Calculated properties

formula, symmetry, system, functional, remark, result
ScSi, Cmcm, 0.2 at.% excess Sc, r2SCAN + dilute-defect thermodynamics, this method missed its lab check on diffusion in compounds; a lower path may exist, "Q_eff (E_f + Em) for diffusion via Si vacancies, ∥ a, 300 °C 4.41 eV; Q_eff ∥ a (300 °C, Si antisite-vacancy pair, formation + migration) 11.62 eV; Q2V,eff (∥ a, 300 °C), E_f,2V + Em,2V 5.46 eV"
monoclinic Al7BN8, Cm, "boron-site zinc, chemically ordered alloy", DFT-HSE06, -, "nearest-neighbour distance dNN of Zn (neighbour: N), charge 0 2.00 angstrom; magnitude of the Zn displacement from its lattice site for defect charge 0 0.17 angstrom; nearest-neighbour distance dNN of Zn (neighbour: N), charge -1 2.03 angstrom; magnitude of the Zn displacement from its lattice site for defect charge -1 0.06 angstrom"
monoclinic indium gallium zinc oxide InGaZnO4, P2/m, "S_O defect, cation-ordered model, O sublattice site surrounded by 1 Ga + 3 In at 2.15 Å on average, spin moment 1 μB at charge +5 and 0 μB at charge +4, higher-energy local minimum at charge +4", DD-r2SCAN, "it has rearranged away from the named sites; one charge is never the lowest (negative U); an unsure charge correction; such barriers missed their lab check, and real ones can be far lower", "Marcus barrier height for electron trapping at the defect with charge +5 0.56 eV; height of the crossing point above the initial-state minimum in the configuration coordinate diagram, hole capture at q = +4 0.04 eV; Marcus barrier for hole capture in charge state +4 0.07 eV"
zero-bias MIM junction of FE Hf0.5Zr0.5O2(111) (Pca2_1) with Ru(0001) on both sides, -, "6 cation planes thick, ordered alloy, hcp Ru strained to fit the film, abrupt single-domain model, polarization counted from cubic fluorite, with 1/2 O removed and 1/2 N added for each outermost cation at its top interface, polarized toward the top interface", PBEsol with a finer k-mesh on r2SCAN+rVV10 geometries, not checked against measurements; includes any change in the interface's reconstruction, "energy change from the stoichiometric interface (relative to O2 and N2 at 0 K, uncorrected) 1.72 eV per O replaced"
the gas-phase dissociative electron attachment e⁻ + GeCl2(OH2) → GeCl(OH2) + Cl⁻, -, -, PBE0-D3(BJ)//ωB97X-D3(BJ), not checked against measurements, thermodynamic energy threshold E_thr at 0 K 0.65 eV
dissociation of an isolated InF2Br molecule into InF2 and Br⁻ upon capture of a free electron, -, -, ωB97M-V//ωB97X-D3(BJ), not checked against measurements, thermodynamic energy threshold E_thr at 0 K -0.16 eV
"tetragonal (P42/nmc) HfO2 with Zr on 25% of the cation sites, the dopants occupying adjacent cation planes in turn, normal to the b axis of the polar phase", -, "relaxed lattice, Hf24Zr8O64 simulation cell", HSE06 on r2SCAN+rVV10 geometries, -, calculated band gap Eg (counting any defect levels) 6.1 eV
a-Si3N4 surface model with 4.3 NH2 sites and 4.3 NH sites per nm², -, "etch step (*N)2SiF2 + HF(g) + NH3(g) → (*N)SiF3 + *NH + NH3(g) (HF breaking the Si-N back bond, with NH3 as the proton's relay; once the site has reacted with 1 HF), Si site with initial bond lengths Si-F 1.59, 1.61 Å and Si-N 1.73, 1.75 Å, breaking the 1.75 Å bond, 1.16 nm² cell", r2SCAN+rVV10, "this method missed its lab check on barriers; a lower path may exist; its edge-sharing tetrahedra may be unusually reactive; one patch of a glass that a learned potential made; one site of one small amorphous model; the surface is metastable, as it has a lower form", intrinsic activation barrier (referenced to the adsorbed reactants) 1.22 eV; transition-state energy minus the sum of the isolated reactant energies -0.05 eV; backward barrier from the surface-bound products 1.83 eV
the reaction SiH2Cl* → SiHCl* + H* on Si-terminated tetragonal MoSi2(112), -, -, RPBE//rev-vdW-DF2, not checked against measurements, reaction energy with each species adsorbed separately -0.21 eV
pseudomorphic Au film on Ag(111), -, overlayer coverage Θ = 1 monolayer, r2SCAN+rVV10, -, Φ 4.98 eV; nearest-neighbour distance between first-layer atoms and substrate Ag atoms 2.90 angstrom; q_Bader per atom (first layer) -0.11 e; magnitude of the Hirshfeld spin moment per top-layer atom 0.00 μB; εd − EF (top layer) -3.77 eV
a-InZnO (In:Zn = 2:1), -, "In atom (bonded to 5 O; 2.84 Å from the defect) at an O vacancy (charge 0; the missing O was bonded to 3 In; nearest metals In at 1.7 Å, In at 1.8 Å, In at 2.8 Å, In at 3.3 Å and In at 3.7 Å)", DFT-r2SCAN, not checked against measurements; a learned potential made the glass; with the core hole its sign may differ, initial-state ΔBE(In 1s) vs. the In mean in the defect-free film 0.05 eV; initial-state In 1s core-level binding energy shift relative to the same atom in the defect-free structure 0.18 eV
gas-phase ion-pair formation e⁻ + SiMe(OSiH3) → Si(OSiH3)⁺ + CH3⁻ + e⁻, -, -, CCSD(T)//ωB97X-D3(BJ), not checked against measurements, thermodynamic energy threshold E_thr at 0 K 9.32 eV
tetragonal (P42/nmc) ZrO2 with S on 6.25% of the anion sites, -, "relaxed lattice, Zr32O60S4 simulation cell", DFT (LDA), "not checked against measurements; the tetragonal cell is distorted, and is tetragonal only on average", average high-frequency dielectric constant ε∞ 5.92
the first transition state in the aqueous cleavage of the Si-N bond of Si(NHSiH3)2(NH2)-NHSiH3 (a cluster model of silicon nitride) by F⁻, -, "3 further explicit waters, etchant at 1 mol/L, associative path; at this point: Si-F forms", B3LYP-D4/C-PCM, -, Si-N bond distance (bond to the leaving group) 1.731 angstrom; absolute value of the imaginary frequency 114 cm-1; d(Si–F) of the forming bond 2.252 angstrom; attack angle relative to the bond to the leaving group 80 °
a-HfO2 with a surface OH coverage of 6.7 per nm², -, "reaction O-H* + Hf(NMe2)4 → O-Hf(NMe2)3* + HNMe2 (Hf(NMe2)4 = tetrakis(dimethylamido)hafnium) at a full inhibitor layer of benzenethiol (bound by PhSH + OH* → C6H5S* + H2O; 4.2 per nm²), less one molecule per cell,, cell footprint 1.19 nm²", HSE06-D3(BJ)//r2SCAN+rVV10, "not checked against measurements; a surface atom is drawn up, over an unknown barrier; from a constrained structure, not a true saddle; one patch of a glass that a learned potential made", "transition-state level, with the zero of energy at the separated reactants 0.57 eV; ΔE‡ (from the adsorbed state) 1.54 eV; ΔETS = ETS(with inhibitor) − ETS(without inhibitor), best site on each surface 2.63 eV"
monoclinic ZrO2, -, "Co_Zr defect, total spin moment of 4 μB in the +1 charge state and 5 μB in the 0 charge state", DFT-HSE06, the same atoms are lower as another defect; the spin is unsure; the host itself traps this carrier about as well, (+/0) thermodynamic transition level above the valence band edge 0.56 eV; (+/0) thermodynamic transition level below the conduction band edge 4.73 eV
"the aqueous cleavage of the Zn-O bond of Zn(OH)(H2O)2-OZn(OH)(H2O)2 (a cluster model of an oxide of In, Ga, Zn or Sn, such as IGZO or ITO) by HBr", -, "3 further explicit waters, etchant at 1 mol/L, its parts already together, a path on which the metal first binds the new group", ωB97M-V/SMD//B3LYP-D4, "this method missed its lab check; the change with temperature is unreliable; the metal has fewer neighbors than in many solids, so may react far more easily than its film; the metal may hold too few waters; ωB97M-V's barriers on metals are below measured ones; forms with a further bridge, which can be much lower, were left out", largest free energy barrier at 80 °C measured from the reactants or any preceding minimum 37.1 kJ mol⁻¹; log10 of the Eyring rate constant per bond (s⁻¹) at 80 °C and 1 M preassociated etchant 7.4
gaseous TaH2, -, name: tantalum dihydride, ωB97M-V//ωB97X-D3(BJ), not checked against measurements; a ground state's spin is unsure, vertical ionization potential 7.46 eV; AIE 7.34 eV; adiabatic electron affinity (EA_a) 0.91 eV
adatom of H on the Se face on free-standing monolayer MoSSe (Janus 2H), -, -, DFT-HSE06, "the same atoms are lower as another defect; such sites, shapes and spins missed their lab check", "spin magnetic moment per supercell, charge state +1 0.0 μB; d_min(H–Se) in charge state +1 1.72 angstrom; vertical distance of H above the outermost atomic plane, charge +1 0.13 angstrom; Bader charge of H for the defect in charge state +1 -0.04 e; spin magnetic moment per supercell, charge state 0 1 μB; d_min(H–Se) in charge state 0 1.53 angstrom"
gas-phase reaction SnH2Cl2 → SnHCl2 + H, -, -, ωB97M(2)//PBE0-D3(BJ), -, bond dissociation enthalpy at 298 K 304.3 kJ mol⁻¹
cubic magnesium oxide MgO, Fm-3m, "N_i defect, charge state -1, free-carrier scattering neglected, defect concentration 1 × 10²⁰ cm⁻³", HSE06 (partly with r2SCAN force constants) + T-matrix and Boltzmann transport, the same calculation in r2SCAN missed its lab check on dopants that give free carriers; the defect's scattering is probably a little low, lattice thermal conductivity κL at 300 K with the defect modeled as a massless force-constant perturbation 40.1 W m-1 K-1
ion-pair production in the gas phase (e + SnHBr → SnH⁺ + Br⁻ + e), -, -, PBE0-D3(BJ)//ωB97X-D3(BJ), not checked against measurements, thermodynamic energy threshold E_thr at 0 K 7.43 eV
CrB-type SrSi, -, "DFT-r2SCAN optimised structure, c0 < a0 < b0", HSE06 + Boltzmann transport with a constant mean free path, not checked against measurements, "transverse orbital magnetoresistance ratio averaged over three axes for field times mean free path of 100 T nm 1.2 %; transverse orbital magnetoresistance ratio averaged over three axes for field times mean free path of 1000 T nm 63 %; longitudinal orbital magnetoresistance Δρ/ρ at Bℓ = 100 T nm, averaged over three axes 0.35 %; longitudinal orbital magnetoresistance Δρ/ρ at Bℓ = 1000 T nm, averaged over three axes 8.8 %"
an O vacancy near the interface of amorphous HfO2 on amorphous In3GaZn2O8, -, "1.7 Å into the amorphous In3GaZn2O8 from interface 1, at a site bonded to 1 Ga + 2 In + 1 Zn, Fermi level at the VBM of amorphous In3GaZn2O8, against O2 molecules", HISS, one site in one model; not checked against measurements, defect formation energy E_f for q = +1 2.48 eV; defect formation energy E_f for q = 0 4.45 eV